Calculated properties

## cubic Co5Se8(001) (space group F-43m, cubic), 9.7-Å-thick slab
LDA results
remark: doubtful: it includes the strain energy of another functional's geometry
surface energy γ: 0.55 J/m^2

## trigonal CaCu2S2(11-20) (space group P-3m1, trigonal), 11.5-Å-thick slab
r2SCAN+D4 results
surface energy γ: 0.80 J/m^2

## tetragonal Zr2Ti2CrN5(110) (space group I4/mmm, tetragonal), 4.4-Å-thick slab
r2SCAN+rVV10 results
remark: doubtful: it includes the strain energy of another functional's geometry
surface energy γ: 1.66 J/m^2

## monoclinic Sr3Mg2Zn7(100) (space group C2/m, monoclinic), 9.3-Å-thick slab
r2SCAN+SOC results
remark: doubtful: it includes the strain energy of another functional's geometry
surface energy γ: 0.70 J/m^2

## La3FeAl3Si2 (space group P-62m), (10-10) surface, 18.3 Å film
r2SCAN+rVV10 results
surface energy γ: 1.22 J/m^2

## monoclinic Ca2GaGeAs(010) (space group P21/m, monoclinic), 8.3-Å-thick slab
PBEsol results
surface energy γ: 0.81 J/m^2

## tetragonal Zr4AgZn(101) (space group P4/mmm, tetragonal), 9.4-Å-thick slab
BEEF-vdW results
remark: doubtful: it includes the strain energy of another functional's geometry
surface energy γ: 1.75 J/m^2

## monoclinic Sr3NiAu(110) (space group C2/m, monoclinic), 12.0-Å-thick slab
r²SCAN results
surface energy γ: 0.66 J/m^2

## BaPd2Ga (space group R-3m), (11-20) surface, 6.6 Å film
PBEsol results
surface energy γ: 0.94 J/m^2

## cubic Rh6Al2B(111) (space group Fm-3m, cubic), 18.0-Å-thick slab
MACE-MPA-0 (machine-learned potential) results
surface energy γ: 1.96 J/m^2

## monoclinic Ti4AlSb(110) (space group C2/m, monoclinic), 13.6-Å-thick slab
r2SCAN+SOC results
surface energy γ: 2.07 J/m^2

## orthorhombic Ba2CuO3(100) (space group Immm, orthorhombic), 5.6-Å-thick slab
r²SCAN results
surface energy γ: 1.42 J/m^2

## YbBr2 (space group Pnnm), (010) surface, 10.1 Å film
HSE06 results
surface energy γ: 0.23 J/m^2

## tetragonal Ba2LaAu(110) (space group P4mm, tetragonal), 5.5-Å-thick slab
PBEsol results
surface energy γ: 0.49 J/m^2

## monoclinic VSnS4(001) (space group P21/c, monoclinic), 6.2-Å-thick slab
PET-OMat-S (machine-learned potential) results
surface energy γ: 0.14 J/m^2

## monoclinic AgCdInSe3(010) (space group Cm, monoclinic), 10.7-Å-thick slab
HSE06 results
surface energy γ: 0.29 J/m^2

## ScHfAu4 (space group C2/m), (010) surface, 5.3 Å film
PET-OMat-S (machine-learned potential) results
surface energy γ: 1.64 J/m^2

## PdNi2B (space group Cmcm), (001) surface, 10.0 Å film
HSE06 results
remark: doubtful: it includes the strain energy of another functional's geometry
surface energy γ: 1.92 J/m^2

## orthorhombic TiTaMo3(110) (space group Fmm2, orthorhombic), 10.4-Å-thick slab
r²SCAN results
surface energy γ: 2.94 J/m^2

## CoNi2Zn (space group P4/mmm), (110) surface, 5.3 Å film
PBEsol results
surface energy γ: 2.29 J/m^2

## MnCo4Ni4 (space group I4/mmm), (100) surface, 3.7 Å film
r²SCAN results
surface energy γ: 2.50 J/m^2

## monoclinic Pb6S5(110) (space group C2/m, monoclinic), 5.9-Å-thick slab
HSE06 results
remark: doubtful: it includes the strain energy of another functional's geometry
surface energy γ: 0.23 J/m^2

## orthorhombic Ti3MoRh(001) (space group Cmcm, orthorhombic), 8.8-Å-thick slab
PET-MAD-S 1.6 (machine-learned potential) results
surface energy γ: 2.50 J/m^2

## orthorhombic Ba3O(110) (space group Cmme, orthorhombic), 6.0-Å-thick slab
PBEsol results
surface energy γ: 0.37 J/m^2

## orthorhombic V3GaC(110) (space group Cmcm, orthorhombic), 8.5-Å-thick slab
PBEsol results
surface energy γ: 3.13 J/m^2

## LaTi2Ga4 (space group I4/mmm), (100) surface, 3.4 Å film
r²SCAN results
surface energy γ: 1.56 J/m^2

## tetragonal Ti5TaIn4(110) (space group P4/mmm, tetragonal), 8.3-Å-thick slab
PBEsol results
surface energy γ: 1.55 J/m^2

## Nb5Al3 (space group I4/mcm), (101) surface, 9.1 Å film
vdW-DF3-opt2 results
remark: doubtful: it includes the strain energy of another functional's geometry
surface energy γ: 2.31 J/m^2

## monoclinic KBiO2(100) (space group C2/c, monoclinic), 9.6-Å-thick slab
PBEsol results
surface energy γ: 0.47 J/m^2

## SrCa8Bi6 (space group R-3), (0001) surface, 14.5 Å film
vdW-DF3-opt1 results
remark: doubtful: it includes the strain energy of another functional's geometry
surface energy γ: 0.50 J/m^2

## rhombohedral Pd3S2(10-11) (space group R32, rhombohedral), 8.7-Å-thick slab
r2SCAN+SOC results
remark: doubtful: it includes the strain energy of another functional's geometry
surface energy γ: 0.61 J/m^2

## tetragonal Hg2Zn3S4Se(100) (space group I-4m2, tetragonal), 3.9-Å-thick slab
PET-OMat-S (machine-learned potential) results
surface energy γ: 0.20 J/m^2